Calculated properties

crystal, space group, functional, result
monoclinic KRuV2O8, C2/m, DFT (r2SCAN), nearest neighbours (V–O) 1.61 Å; nearest neighbours (Ru–O) 1.91 Å; nearest neighbours (K–O) 2.80 Å
La8Sb4AsSe3, R-3m, r²SCAN+rVV10, nearest neighbours (La–As) 3.09 Å; nearest neighbours (La–Se) 3.13 Å; nearest neighbours (La–Sb) 3.19 Å
triclinic Sr8NiRh2, P-1, DFT (r2SCAN), nearest neighbours (Rh–Rh) 2.64 Å; nearest neighbours (Sr–Rh) 2.91 Å; nearest neighbours (Sr–Ni) 2.93 Å
cubic YRh2Ga, Fm-3m, DFT (r2SCAN), nearest neighbours (Rh–Ga) 2.78 Å; nearest neighbours (Y–Rh) 2.78 Å
orthorhombic TaNbAs2, Imm2, DFT (r2SCAN), nearest neighbours (Ta–As) 2.61 Å; nearest neighbours (Nb–As) 2.62 Å
NaSc2I6, P-31c, r²SCAN+rVV10, nearest neighbours (Sc–I) 2.91 Å; nearest neighbours (Na–I) 3.15 Å
TaVNiIr, Pmmm, DFT (r2SCAN), nearest neighbours (Ta–Ni) 2.69 Å; nearest neighbours (V–Ir) 2.69 Å
Ag4CuSn3Se8, C2/m, DFT (r2SCAN), nearest neighbours (Cu–Se) 2.49 Å; nearest neighbours (Ag–Se) 2.57 Å; nearest neighbours (Sn–Se) 2.80 Å
triclinic C6H7K2NO9S, P-1, r²SCAN+rVV10, nearest neighbours (K–O) 2.66 Å
KSi2O3N, P6322, DFT (r2SCAN), nearest neighbours (Si–N) 1.63 Å; nearest neighbours (Si–O) 1.65 Å; nearest neighbours (K–N) 2.87 Å
NiPd3Te8, C2/m, r²SCAN+rVV10, nearest neighbours (Ni–Te) 2.60 Å; nearest neighbours (Pd–Te) 2.70 Å
triclinic C18H20CdN6O8, P-1, r²SCAN+rVV10, nearest neighbours (O–H) 0.98 Å; nearest neighbours (C–H) 1.08 Å; nearest neighbours (C–O) 1.26 Å; nearest neighbours (C–N) 1.31 Å; nearest neighbours (C–C) 1.38 Å; nearest neighbours (Cd–O) 2.32 Å
monoclinic PdPt10In6, C2/m, DFT (r2SCAN), nearest neighbours (Pt–In) 2.70 Å; nearest neighbours (Pd–In) 2.77 Å; nearest neighbours (Pt–Pt) 2.79 Å
monoclinic CsCu3Zn2V2O10Cl, C2, DFT (r2SCAN), nearest neighbours (V–O) 1.67 Å; nearest neighbours (Cu–O) 1.86 Å; nearest neighbours (Zn–O) 1.93 Å; nearest neighbours (Cu–Cl) 2.73 Å; nearest neighbours (Cs–O) 3.60 Å
hexagonal HfCrAs, P-62m, DFT (r2SCAN), nearest neighbours (Cr–As) 2.50 Å; nearest neighbours (Hf–As) 2.76 Å
tetragonal Ni5SnS, P4/mmm, DFT (r2SCAN), nearest neighbours (Ni–S) 2.24 Å; nearest neighbours (Ni–Sn) 2.60 Å